First-principles data

Calculations on the surface step HCOOH* + Cl* → HCOO* + HCl* on an Mo(110) slab carrying 5.3 preadsorbed Cl atoms per nm² (surface cell area 1.12 nm²) with harmonic transition-state theory on RPBE//rev-vdW-DF2 (remark: an adsorbed state may be short-lived; the layer rearranges into a higher form than its reference, and a lower one may exist; only an estimate, as no saddle converged) yield a 300 °C reverse rate constant per site at unit coverages, log10(k/s⁻¹) of 7.1.

With harmonic transition-state theory on optB88-vdW//rev-vdW-DF2, we obtain for the reaction SiBrI2* → SiI2* + Br* on Si-terminated NbSi2(10-12) (remark: the same calculation in rev-vdW-DF2 missed its lab check on barriers; the surface itself rearranges) a 300 °C reverse rate constant per site at unit coverages, log10(k/s⁻¹) of 6.5.

Calculations on the reaction SiH2OCH(CH3)2* → SiHOCH(CH3)2* + H* on Si-terminated C49-TiSi2(021) (axes a < c < b) with harmonic transition-state theory on RPBE//rev-vdW-DF2 (remark: the surface itself rearranges) yield a 300 °C reverse rate constant per site at unit coverages, log10(k/s⁻¹) of 11.5.

Calculations on the reaction P2* → 2 P* on Si-terminated TaSi2(10-12) with harmonic transition-state theory on rev-vdW-DF2 (remark: this method missed its lab check on barriers) yield a 300 °C reverse rate constant per site at unit coverages, log10(k/s⁻¹) of 6.7.

Calculations on the surface reaction SiH2Cl2(ads) → SiH2Cl(ads) + Cl(ads) on CoSi(100) (Co/Si termination, Co precoverage 20.5 nm⁻²) (surface cell area 1.17 nm²) with harmonic transition-state theory on rev-vdW-DF2 (remark: this method missed its lab check on clean surfaces' barriers; an adsorbed state may be short-lived; the saddle is mainly another motion than the bond's breaking; further bonds break past the saddle) yield a 300 °C reverse rate constant per site at unit coverages, log10(k/s⁻¹) of -9.3.

Calculations on the reaction ScCp2Cl* + H* → ScCpCl* + CpH* on Sc/Si-terminated ScSi(010) (axes c < a < b) with harmonic transition-state theory on rev-vdW-DF2 (remark: this method missed its lab check on barriers; the program warned about an electronic state; the saddle is only one stage's, and another may be higher; DFT didn't follow the whole path) yield a 300 °C reverse rate constant per site at unit coverages, log10(k/s⁻¹) of 9.9.

Calculations on the ligand dissociation step Al(N(CH3)2)I_ads → AlI_ads + N(CH3)2_ads on the Al-terminated Al3Ta(110) slab with harmonic transition-state theory on rev-vdW-DF2 (remark: this method missed its lab check on barriers; the surface itself rearranges) yield a 300 °C reverse rate constant per site at unit coverages, log10(k/s⁻¹) of 8.7.

With harmonic transition-state theory on r2SCAN+rVV10//rev-vdW-DF2, we obtain for the ALD surface step H2O* + I* → HI* + OH* on the Al-terminated γ-TiAl(110) slab (remark: the same calculation in rev-vdW-DF2 missed its lab check on barriers; the slab's lower magnetic state isn't used) a 300 °C reverse rate constant per site at unit coverages, log10(k/s⁻¹) of 10.9.

Calculations on SiF2I2* → SiFI2* + F* on the Si-terminated (10-11) surface of hexagonal MoSi2 with harmonic transition-state theory on r2SCAN+rVV10//rev-vdW-DF2 (remark: the same calculation in rev-vdW-DF2 missed its lab check on barriers; an adsorbate has partly split) yield a 300 °C reverse rate constant per site at unit coverages, log10(k/s⁻¹) of -1.5.

Calculations on the surface reaction H2O_ads + Cl_ads → HCl_ads + OH_ads on Si-terminated NiSi2(111) with harmonic transition-state theory on optB88-vdW//rev-vdW-DF2 (remark: the same calculation in rev-vdW-DF2 missed its lab check on barriers) yield a 300 °C reverse rate constant per site at unit coverages, log10(k/s⁻¹) of 11.2.

Calculations on the reaction Co(CH3CH(CH2)CH3)Cl* → Co(CH3C(CH2)CH3)Cl* + H* on Al/Co-terminated CoAl(110) with harmonic transition-state theory on rev-vdW-DF2 (remark: this method missed its lab check on barriers; the barrier may be too low, as DFT didn't follow the whole path; the saddle is mainly another motion than the bond's breaking) yield a 300 °C reverse rate constant per site at unit coverages, log10(k/s⁻¹) of 2.4.

With harmonic transition-state theory on RPBE//rev-vdW-DF2, we obtain for the reaction Ru(dmbd)(CO)3* → Ru(dmbd)(CO)2* + CO* on Ru(0001) (dmbd: 2,3-dimethylbutadiene) a 300 °C reverse rate constant per site at unit coverages, log10(k/s⁻¹) of 3.6 and a base-10 logarithm of the reactive sticking coefficient at 300 °C of -0.1.

With harmonic transition-state theory on RPBE//rev-vdW-DF2, we obtain for the reaction Ni(acac)2* + H* → Ni(acac)* + Hacac* on Ni/Si-terminated NiSi(111) (Hacac: acetylacetone (enol), acac: acetylacetonate) (remark: only an estimate, as no saddle converged) a 300 °C reverse rate constant per site at unit coverages, log10(k/s⁻¹) of -2.8.

With harmonic transition-state theory on r2SCAN+rVV10//rev-vdW-DF2, we obtain for the dissociation of adsorbed Si3H8 to adsorbed SiH3SiH2 and SiH3 on Si-terminated TiSi(210) (lattice constants b < c < a) (remark: the same calculation in rev-vdW-DF2 missed its lab check on barriers; it probably has a faster way to split) a 300 °C reverse rate constant per site at unit coverages, log10(k/s⁻¹) of 5.3 and a base-10 logarithm of the reactive sticking coefficient at 300 °C of 0.0.

With harmonic transition-state theory on rev-vdW-DF2, we obtain for the reaction [CH3][N]1[SiH]2[N]([CH3])[C]12[CH3]* → cyclo[C(CH3)N(CH3)SiHN(CH3)]* on Ir(111) (remark: this method missed its lab check on barriers; it probably has a faster way to split; further bonds break past the saddle) a log10(k_rev/s⁻¹) at 300 °C of 5.0 and a base-10 logarithm of the reactive sticking coefficient at 300 °C of 0.0.

With harmonic transition-state theory on r2SCAN+rVV10//rev-vdW-DF2, we obtain for the reaction Cu(hfac)(cod)* + H* → Cu(cod)* + Hhfac* on Al-terminated θ-CuAl2(001) (Hhfac: hexafluoroacetylacetone (enol), cod: 1,5-cyclooctadiene, hfac: hexafluoroacetylacetonate) (remark: the same calculation in rev-vdW-DF2 missed its lab check on barriers; the barrier may be far too high, as the path may not begin at the reactant's lowest pose; only an estimate, as no saddle converged) a 300 °C reverse rate constant per site at unit coverages, log10(k/s⁻¹) of 0.9.

Calculations on C–C bond cleavage (C2* → 2 C*) on the Si-terminated (111) surface of CoSi2 with harmonic transition-state theory on r2SCAN+rVV10//rev-vdW-DF2 (remark: the same calculation in rev-vdW-DF2 missed its lab check on barriers; the surface itself rearranges; the saddle has no imaginary mode on a rigid slab; the barrier may be too low, as DFT didn't follow the whole path) yield a 300 °C reverse rate constant per site at unit coverages, log10(k/s⁻¹) of 7.3.

With harmonic transition-state theory on rev-vdW-DF2, we obtain for the surface reaction CH3CH(CH3)O(ads) + NH3(ads) → CH3CH(CH3)OH(ads) + NH2(ads) on N/Ti-terminated TiN(100) (remark: this method missed its lab check on barriers; the saddle has no imaginary mode on a rigid slab; a lower minimum than the products' lies just after the saddle) a 300 °C reverse rate constant per site at unit coverages, log10(k/s⁻¹) of 13.1.

Calculations on BH3(ads) → BH2(ads) + H(ads) on acetylacetonate-covered Rh(111) (1.3 ligands/nm²) (1.57 nm² cell, acac: acetylacetonate) with harmonic transition-state theory on rev-vdW-DF2 (remark: this method missed its lab check on clean surfaces' barriers; a bond is so stretched that an adsorbate may be little more than its pieces) yield a 300 °C reverse rate constant per site at unit coverages, log10(k/s⁻¹) of 11.0.

Calculations on the reaction H2O* + O* → 2 OH* on Si-terminated Mo3Si(110) with harmonic transition-state theory on r2SCAN+rVV10//rev-vdW-DF2 (remark: the same calculation in rev-vdW-DF2 missed its lab check on barriers) yield a 300 °C reverse rate constant per site at unit coverages, log10(k/s⁻¹) of 8.8.

Calculations on WBr5* → WBr4* + Br* on the Si-terminated tetragonal WSi2(112) surface with harmonic transition-state theory on RPBE//rev-vdW-DF2 (remark: the surface itself rearranges; the barrier may be too low, as DFT didn't follow the whole path) yield a 300 °C reverse rate constant per site at unit coverages, log10(k/s⁻¹) of 6.5.

With harmonic transition-state theory on r2SCAN+rVV10//rev-vdW-DF2, we obtain for I2* → 2 I* on Si-terminated PtSi(011) (b < a < c setting) (remark: the same calculation in rev-vdW-DF2 missed its lab check on barriers; no saddle, as the path falls straight to the products; a reactant or product has no intact minimum) a 300 °C reverse rate constant per site at unit coverages, log10(k/s⁻¹) of 4.5.

Calculations on decomposition of adsorbed AlH(CH3)Cl to adsorbed AlHCl and adsorbed CH3 on Al/Rh-terminated RhAl(110) with harmonic transition-state theory on r2SCAN+rVV10//rev-vdW-DF2 (remark: the same calculation in rev-vdW-DF2 missed its lab check on barriers; a bond is so stretched that an adsorbate may be little more than its pieces) yield a 300 °C reverse rate constant per site at unit coverages, log10(k/s⁻¹) of 8.2.

Calculations on the surface reaction SiI(ads) + H(ads) → HI(ads) + Si(ads) on Si-terminated IrSi(011) (lattice parameters b < a < c) with harmonic transition-state theory on RPBE//rev-vdW-DF2 (remark: no saddle, and the path may rise further) yield a 300 °C reverse rate constant per site at unit coverages, log10(k/s⁻¹) of 13.1.

Calculations on the Langmuir–Hinshelwood step Al(N(CH3)2)2* + TiF4* → Al(N(CH3)2)2F* + TiF3* on the Al-terminated Al3Ti(110) slab with harmonic transition-state theory on r2SCAN+rVV10//rev-vdW-DF2 (remark: the same calculation in rev-vdW-DF2 missed its lab check on barriers; may include the slab's own magnetism) yield a 300 °C reverse rate constant per site at unit coverages, log10(k/s⁻¹) of 10.1.

Calculations on the reaction Mo((CH3)3CN)(NH3)* → Mo((CH3)3CN)* + NH3* on Mo/N-terminated β-Mo2N(001) with harmonic transition-state theory on r2SCAN+rVV10//rev-vdW-DF2 (remark: the same calculation in rev-vdW-DF2 missed its lab check on barriers; the program warned about an electronic state) yield a 300 °C reverse rate constant per site at unit coverages, log10(k/s⁻¹) of 6.6.

With harmonic transition-state theory on rev-vdW-DF2, we obtain for the reaction SiCl3OC(CH3)(CHC(CH3)(O))* → SiCl2OC(CH3)(CHC(CH3)(O))* + Cl* on Ru/Si-terminated CsCl-type RuSi(110) (remark: this method missed its lab check on barriers) a 300 °C reverse rate constant per site at unit coverages, log10(k/s⁻¹) of -2.9 and a base-10 logarithm of the reactive sticking coefficient at 300 °C of -3.0.

Calculations on the reaction Al(CH3CH(CH2)CH3)2I* → Al(CH3CH(CH2)CH3)I* + CH3CH(CH2)CH3* on Al/Sc-terminated Al3Sc(111) with harmonic transition-state theory on optB88-vdW//rev-vdW-DF2 (remark: the same calculation in rev-vdW-DF2 missed its lab check on barriers) yield a 300 °C reverse rate constant per site at unit coverages, log10(k/s⁻¹) of 6.2 and a base-10 logarithm of the reactive sticking coefficient at 300 °C of 0.0.

Calculations on the surface reaction Al(C2H5)2(ads) + RuF5(ads) → Al(C2H5)2F(ads) + RuF4(ads) on Al-terminated RuAl(100) with harmonic transition-state theory on r2SCAN+rVV10//rev-vdW-DF2 (remark: the same calculation in rev-vdW-DF2 missed its lab check on barriers) yield a 300 °C reverse rate constant per site at unit coverages, log10(k/s⁻¹) of -13.6.